Calculated properties

HfTaSi2 (R-3m) (ε_[11-20] = -1%, uniaxial) was studied in PBEsol, where its density of states within about 0.2 eV of the Fermi level equals 0.538 states/eV per atom, its mean Fermi velocity equals 4.713 10⁵ m/s, its energy relative to the unstrained cell equals 0.508 meV/atom and its uniaxial stress, positive in tension equals -0.876 GPa. AgIn (C2/m) (+3% biaxial strain in the (001) plane) was studied in LDA, where its density of states within about 0.2 eV of the Fermi level equals 0.331 states/eV per atom, its mean Fermi velocity equals 11.97 10⁵ m/s and its mean in-plane stress, positive in tension equals 2.535 GPa. Within PBEsol, AgLi5AlSn (R3m) (-2.4% [0001] uniaxial strain, lateral dimensions fixed) is found to have a density of states within about 0.2 eV of the Fermi level of 0.321 states/eV per atom, an energy relative to the unstrained cell of 3.285 meV/atom and a uniaxial stress, positive in tension of -2.467 GPa. Within revPBE, Mn2SeTe (P-6m2) (+1% biaxial strain parallel to (11-20)) (remark: doubtful) is found to have a density of states within about 0.2 eV of the Fermi level of 0.062 states/eV per atom. CoRuSi2 (P4mm) (at 12 GPa) was studied in r²SCAN, where its density of states within about 0.2 eV of the Fermi level equals 0.501 states/eV per atom and its mean Fermi velocity equals 3.216 10⁵ m/s. Within PW91, TiCrCo4 (F-43m) (-0.75% biaxial strain parallel to (001)) is found to have a density of states within about 0.2 eV of the Fermi level of 1.377 states/eV per atom, a spin polarisation near the Fermi level of -18.23 % and a largest spin moment on one atom of 2.761 μB. PdNiGe2 (P2_1/m) (+1.5% biaxial strain parallel to (001)) was studied in LDA, where its density of states within about 0.2 eV of the Fermi level equals 0.301 states/eV per atom, its energy relative to the unstrained cell equals 3.838 meV/atom and its mean in-plane stress, positive in tension equals 2.917 GPa. SnPtSSe3 (P3m1) was studied in LDA, where its density of states within about 0.2 eV of the Fermi level equals 0.098 states/eV per atom.